* SSe2Zn3 (P3m1, no. 156), P-on-S substitution (PS), on 1 of 4 sublattice sites: r2SCAN (remark: doubtful) total spin magnetic moment of the cell 0.459 μ_B, max. atomic spin moment ms 0.080 μ_B
* ordered In0.75Ga0.25Se0.75S0.25 (P3m1, no. 156), neutral In vacancy (VIn) (site 1 of 3), 32 atoms per supercell: PBE+D3(BJ) (remark: doubtful: the moment doesn't fit the electron count, so bands are partly filled on this k-mesh) total spin magnetic moment of the cell 0.555 μ_B, max. atomic spin moment ms 0.034 μ_B
* ordered Hf0.25Ti0.75O2 (Cm, no. 8), Nb-on-Ti substitution (NbTi) (11-fold site), Nb doping level: 16.7%: PBEsol (remark: doubtful: the moment doesn't fit the electron count, so bands are partly filled on this k-mesh) total spin magnetic moment of the cell 0.555 μ_B, max. atomic spin moment ms 0.156 μ_B
* Ga2O8Sc2Si (C2/m, no. 12), neutral Li in an interstitial position (Li(i)), 39 atoms per supercell: PBEsol (remark: doubtful) total spin magnetic moment of the cell 0.335 μ_B, max. atomic spin moment ms 0.038 μ_B
* BrPZn2 (R3m, no. 160), neutral Br vacancy (VBr), 28 atoms per supercell: PBE+D3 (remark: doubtful: a missing or small moment may come from starting with too little spin, or none) total spin magnetic moment of the cell 0.000 μ_B, max. atomic spin moment ms 0.000 μ_B
* ordered Ge1.5Si1.5N4 (R3, no. 146), O-on-N substitution (ON) (next to 2 Ge and 1 Si), on 1 of 16 sublattice sites: PBE total spin magnetic moment of the cell 1 μ_B, max. atomic spin moment ms 0.743 μ_B
* Se2Sn (I-42d, no. 122), As-on-Se substitution (AsSe), on 1 of 20 sublattice sites: PBE total spin magnetic moment of the cell 1 μ_B, max. atomic spin moment ms 0.401 μ_B
* ordered In0.6Ga0.2Al0.2Sb (R3m, no. 160), Hf-on-In substitution (HfIn) (site 2 of 3), on 1 of 12 sublattice sites: PBEsol (remark: doubtful: the moment doesn't fit the electron count, so bands are partly filled on this k-mesh) total spin magnetic moment of the cell 0.738 μ_B, max. atomic spin moment ms 0.230 μ_B
* CdCr2Se4 (I41/amd, no. 141), Au-on-Cd substitution (AuCd), on 1 of 4 sublattice sites: PBEsol total spin magnetic moment of the cell 22.98 μ_B, max. atomic spin moment ms 2.919 μ_B
* GaInO4Zn (R3m, no. 160), neutral Zn vacancy (VZn), 28 atoms per supercell: PBEsol total spin magnetic moment of the cell 2 μ_B, max. atomic spin moment ms 0.406 μ_B
* ordered Ge0.5Si2.5N4 (Pm, no. 6), C-on-N substitution (CN) (site 6 of 8), on 1 of 16 sublattice sites: LDA total spin magnetic moment of the cell 1 μ_B, max. atomic spin moment ms 0.699 μ_B
* Al2CS (R3m, no. 160), neutral Al vacancy (VAl) (3-fold site), (0001) biaxial strain ε = -2% (indexed on the ordered crystal's axes), 28 atoms per cell: PBE total spin magnetic moment of the cell 1 μ_B, max. atomic spin moment ms 0.176 μ_B
* GeRu (Pm-3m, no. 221), neutral Ru antisite on the Ge site (RuGe), 32 atoms per supercell: r2SCAN (remark: doubtful) total spin magnetic moment of the cell 0.296 μ_B, max. atomic spin moment ms 0.241 μ_B
* TaNbO5 (P2/m), As substituting for O (site 5 of 6), 10% As: PBE (remark: doubtful) total spin magnetic moment of the cell 0.140 μ_B, max. atomic spin moment ms 0.042 μ_B
* ordered Sc0.25Ga0.5Al0.25N (P-42m, no. 111), C-on-N substitution (CN), C doping level: 25%: PBE total spin magnetic moment of the cell 1 μ_B, max. atomic spin moment ms 0.223 μ_B
* MoSeTe (P3m1, no. 156), neutral Se vacancy (VSe) (site 1 of 4), 36 atoms per supercell: LDA total spin magnetic moment of the cell 0.002 μ_B, max. atomic spin moment ms 0.001 μ_B
* wakefieldite (O4VY), Cd-on-Y substitution (Cd(Y)), Cd doping level: 25%: PBEsol (remark: doubtful) total spin magnetic moment of the cell 0.003 μ_B, max. atomic spin moment ms 0.001 μ_B
* CuPt-ordered InGaAs2 (R3m), neutral As-on-In antisite, 28-atom cell: PBEsol (remark: doubtful) total spin magnetic moment of the cell 0.249 μ_B, max. atomic spin moment ms 0.043 μ_B
* NaMgAs (P4/nmm), neutral As interstitial, under -2.4% of biaxial strain in the (001) plane, 24-atom cell: revPBE+D3(BJ) (remark: doubtful) total spin magnetic moment of the cell 0.098 μ_B, max. atomic spin moment ms 0.043 μ_B
* AlMgO4Sc (R3m, no. 160), Sn-on-Al substitution (SnAl), biaxially strained by +0.5% in the ordered crystal's own (0001) plane, 1 out of 4: PBEsol (remark: doubtful) total spin magnetic moment of the cell 0.122 μ_B, max. atomic spin moment ms 0.026 μ_B
* delafossite CuRhO2 (R-3m), Pd substituting for Rh, 25% Pd: PBEsol (remark: doubtful) total spin magnetic moment of the cell 0.446 μ_B, max. atomic spin moment ms 0.227 μ_B
* ClI2K3 (P-3m1, no. 164), Te-on-I substitution (TeI), on 1 of 8 sublattice sites: PBEsol total spin magnetic moment of the cell 1 μ_B, max. atomic spin moment ms 0.609 μ_B
* S (P3221, no. 154), substitutional Sb impurity (SbS), on 1 of 27 sublattice sites: PBE total spin magnetic moment of the cell 0.999 μ_B, max. atomic spin moment ms 0.311 μ_B
* InLi2O4Sc (I-4m2, no. 119), Mn-on-Li substitution (MnLi) (site 1 of 2), on 1 of 8 sublattice sites: PBEsol (remark: doubtful: the moment doesn't fit the electron count, so bands are partly filled on this k-mesh) total spin magnetic moment of the cell 4.867 μ_B, max. atomic spin moment ms 4.023 μ_B